First-principles data

1. α-cristobalite SiO2(101) surface with 4.9 single silanol groups per nm², band of the antisymmetric C-H stretch of CH3 bonded to O (2 modes per cell) at the reacting site after the step O-HfCl3* + MeOH → O-HfCl2(OMe)* + HCl (earlier: HfCl4 binds at O-H and loses Cl as HCl), 1.6 nm² supercell: r2SCAN+rVV10 (remark: such values missed their lab check in r2SCAN+rVV10; the product may have lower forms) harmonic wavenumber (intensity-weighted mean) 3086 cm-1, anharmonic wavenumber (Morse estimate) 2958 cm-1, harmonic wavenumber with D in place of H 2290 cm-1